First-principles data

With PBEsol on r2SCAN geometries, we obtain for W migration by the vacancy mechanism in ZrN (space group Fm-3m) (on Zr's site, paired with a vacancy of Zr) (remark: not checked against measurements; activation energies built on it missed their lab check) a 3D migration barrier of 4.15 eV and a maximum saddle-point energy of the dopant-moving jumps, with the lowest dopant–vacancy pair as zero of 4.15 eV.